| formula | space group | system | functional | remark | result |
|---|---|---|---|---|---|
| BiScSeTe₂ | R3m | - | PET-MAD-S 1.6+D3(BJ) (machine-learned potential) | - | bulk modulus B0 38 GPa |
| Ga4P3As | P-4m2 | - | GFN1-xTB (tight binding) | without LO-TO splitting | top zone-centre optical mode 336 cm^-1 |
| GeP (germanium phosphide) | - | free-standing 2D crystal, +1.5% equibiaxial in-plane strain | WC | - | E_vac − E_VBM 5.67 eV |
| ordered Sn₀.₅Si₀.₅C | R3m | ε_biax = +2.4% in the (0001) plane | DFT-PBEsol | - | (0001) out-of-plane strain -0.749 % |
| HfTaSe4 | - | sheet, -1% uniaxial strain in its plane, at right angles to a shortest lattice vector | DFT-PBEsol | - | computed Eg 0.00 eV |
| AlP (aluminum phosphide) | P-6m2 | - | DFT-PBEsol | - | V/N 16.4 Å3/atom |
| ZnSiSb2 | R3m | - | revTPSS | - | average DOS within approximately ±0.2 eV of the Fermi level 0.218 states/eV per atom; average electron speed at the Fermi level 4.651 10⁵ m/s |
| Ga5P4As | I-4 | - | DFT (r2SCAN) | - | elastic tensor component C33 137.2 GPa; elastic tensor component C44 70.43 GPa; ν (Hill average) 0.230; hardness (Vickers, empirical estimate) 8.427 GPa; polycrystalline P-wave velocity 6.019 km/s; transverse elastic wave velocity in the polycrystal 3.566 km/s |